- AlInCdO$_{4}$ in Imma: WC computed minimum direct band gap 1.331 eV
- ordered Mg$_{0.5}$Zn$_{0.5}$Te in P3m1, +2% biaxial (0001) strain at constant perpendicular cell length: GLLB-SC computed minimum direct band gap 1.880 eV
- ordered PbS$_{0.8}$Te$_{0.2}$ in I4/m: PBE0@PBE computed minimum direct band gap 1.141 eV
- HfSSe in P3m1, ε$_{biax}$ = +1% in the (0001) plane: HSE06@PBE computed minimum direct band gap 2.588 eV